Calculated properties

r2SCAN run on indium vanadium oxide InVO₃ in Pm3̄m finished: crystal density = 6.39 g/cm3, energy above the convex hull of competing phases = 355 meV atom⁻¹, atomisation energy per atom = 5.02 eV/atom, electronic density of states at the Fermi level N(E_F) = 0.44 per eV per atom
r2SCAN run on intermetallic YVCo₃ in I4̄m2 finished: atomic volume = 15.3 Å^3/atom
r2SCAN run on CsK₂Mg₄Ga₄(NO)F₂₄·H₂O in P1 finished: formation energy per atom = -2.92 eV/atom
HSE06 run on Mn12As3PTe6 in Cm finished: theoretical E_g^dir = 1.65 eV
PBEsol+DMFT at 600 K with a fixed double counting run on FeB2 in P63/mmc, double counting: fixed, bands: pbesol, kelvin: 600 finished: magnetic-ion contribution to the states at the poorer edge of the DMFT gap (0 if there is no gap or a wide band sets it) = 0.00 %
r2SCAN+rVV10 run on Cu₅Te₂F in P1 finished: theoretical band-gap energy = 0.00 eV
r2SCAN+rVV10 run on Au₂SiTe₃ in P1, NSP calculation finished: crystal density = 7.71 g/cm3, atomisation energy per atom = 3.32 eV/atom
r2SCAN, at 300 K with vibrations run on CaSeO₄ in I4₁/a finished: r2SCAN volume at 300 K including vibrational effects = 12.60 Å^3/atom
r2SCAN run on YFeAlSi2 in P3m1 finished: shear modulus = 44 GPa, modulus of elasticity in tension = 113 GPa
r2SCANh run on CaVO2 in R-3m finished: maximum local magnetic moment = 2.20 μB, magnetization = 0.00 T, ferromagnetic stabilization energy relative to the lowest competing magnetic order = -138 meV per magnetic atom
HSE06 run on sodium iron chromium sulfide NaFeCr₄S₈ in F4̄3m finished: theoretical E_g^dir = 2.00 eV, crystal density = 3.42 g/cm3, energy above the convex hull of competing phases = 62 meV atom⁻¹
r2SCAN run on cobalt aluminum silicide CoAl₂Si in I4/mmm (remark: the magnetic order is undecided) finished: maximum local magnetic moment = 0.65 μB, magnetization = 0.00 T, abs(P(E_F)) = 0.00 %, ferromagnetic stabilization energy relative to the lowest competing magnetic order = -2 meV per magnetic atom
HSE06 run on titanium molybdenum cobalt silicide TiMoCo₂Si₂ in I4̄2d finished: theoretical E_g^dir = 1.23 eV
r2SCAN+rVV10 run on AgMgZnInTe₄ in I4̄ finished: bulk modulus K = 45 GPa
HSE06 run on cesium nickel iron oxide Cs₂NiFeO₄ in P222₁ finished: theoretical band-gap energy = 3.23 eV
r2SCAN+U run on strontium iron oxide Sr₃Fe₂O₅ in Cmmm finished: atomic volume = 14.2 Å^3/atom
r2SCAN run on SrCoSb₂S₅ in P2₁/c finished: theoretical band-gap energy = 1.32 eV
r2SCAN+rVV10 run on molybdenum arsenide Mo₃As₅ in C2/m finished: crystal density = 8.15 g/cm3, energy above the convex hull of competing phases = 50 meV atom⁻¹, atomisation energy per atom = 4.42 eV/atom, electronic density of states at the Fermi level N(E_F) = 0.24 per eV per atom
r2SCAN+rVV10 run on PNTe in P1 finished: magnetization M = 0.00 μ_B/atom
r2SCAN run on BaAu3GaS4 in C2/c finished: formation energy per atom = -0.85 eV/atom
r2SCAN run on CsFeSiO4 in Pmc21 finished: ferromagnetic stabilization energy relative to the lowest competing magnetic order = -398 meV per magnetic atom
r2SCAN run on cobalt manganese nitride CoMnN₂ in I4̄2d finished: shear modulus = 59 GPa, modulus of elasticity in tension = 157 GPa
r2SCAN+rVV10 run on BiZn2Mn2GaTe4 in R3m finished: shear modulus = 18 GPa, modulus of elasticity in tension = 48 GPa
r2SCAN run on Sr2Th4H13 in Pmm2 finished: bulk modulus K = 73 GPa
r2SCAN run on thorium carbide ThC in Cmcm finished: crystal density = 10.45 g/cm3, energy above the convex hull of competing phases = 110 meV atom⁻¹, atomisation energy per atom = 7.08 eV/atom, electronic density of states at the Fermi level N(E_F) = 0.41 per eV per atom; vs measured: ThC (cubic, Fm-3m): density 10.67 g/cm³ (theoretical), cohesive energy 7.35 eV per atom (atomization energy from thermochemical data at 298 K)
PBEsol+DMFT at 600 K with a fixed double counting run on intermetallic Co₃PdCu₄Be₂ in P4/mmm, double counting: fixed, bands: pbesol, kelvin: 600 finished: magnetic-ion contribution to the states at the poorer edge of the DMFT gap (0 if there is no gap or a wide band sets it) = 0.00 %
r2SCAN run on WC-type VN, (213̄1) slab finished: specific surface energy = 3.51 J m⁻²
PBEsol run on rock salt AlN finished: crystal density = 4.11 g/cm3, energy above the convex hull of competing phases = 103 meV atom⁻¹; vs measured: AlN (hexagonal, P63mc): density 3.26 g/cm³ (theoretical)
r2SCAN run on intermetallic HfFeCu₂ in P1̄ finished: formation energy per atom = -0.14 eV/atom
PBEsol+DMFT at 600 K with a fixed double counting run on niobium iron boride Nb₂FeB₂ in P4/mbm, double counting: fixed, bands: pbesol, kelvin: 600 finished: magnetic-ion contribution to the states at the poorer edge of the DMFT gap (0 if there is no gap or a wide band sets it) = 0.00 %
r2SCAN run on copper zinc oxide Cu₂ZnO₄ in Fd3̄m finished: crystal density = 6.03 g/cm3, energy above the convex hull of competing phases = -16 meV atom⁻¹, atomisation energy per atom = 3.88 eV/atom
r2SCAN+U run on copper molybdenum fluoride CuMoF₅ in P1̄ finished: crystal density = 4.52 g/cm3, energy above the convex hull of competing phases = 39 meV atom⁻¹